First-principles data

| Compound | Symmetry | System | Theory | Remark | Result | observed |
|---|---|---|---|---|---|---|
| U2PN2 | P-3m1 | (10-11) surface, 11.6 Å film | PBEsol+SOC | doubtful | γ_surf 2.1 J/m2 | - |
| HfV₈W₃ | P3m1 | neutral hafnium on the vanadium site (Hf(V)) (site 1 of 4), pure-element reservoirs, 36-atom supercell | optB88-vdW | doubtful: it includes the strain energy of another functional's geometry | formation enthalpy 1.3 eV | - |
| B-Ta₂O₅ | - | - | HSEsol | - | calculated Eg 4.6 eV | Ta2O5 (phase not stated): band gap 4.0 eV (n-type) |
| ScBN₂ | P3m1 | (112̄0)-oriented surface, d_slab = 4.6 Å | PBEsol | - | γ_surf -0.1 J/m2 | - |